Mg at the C position in 4H-carborundum in P6$_{3}$mc (4H phase, quasicubic C site, +2 charge state, spin moment 2 μ$_{B}$, Mg displaced from the lattice site, without scattering by free carriers, defect density 1e20 cm⁻³, direction-averaged) was studied in PBEsol (partly with r2SCAN force constants) + T-matrix and Boltzmann transport (remark: the same calculation in r2SCAN missed its lab check on dopants that give free carriers; the defect's scattering is probably a little low; leaves out scattering by the defect's spin or reorientation; may not be converged in the phonon mesh; from a small supercell, whose images affect the defect strongly), where its lattice thermal conductivity κ$_{L}$ at 300 K for a boundary mean free path of 20 nm equals 20.9 W m-1 K-1, its lattice thermal conductivity κ$_{L}$ at 300 K for a boundary mean free path of 100 nm equals 40.3 W m-1 K-1 and its lattice thermal conductivity κ$_{L}$ at 300 K for a boundary mean free path of 1000 nm equals 67.9 W m-1 K-1.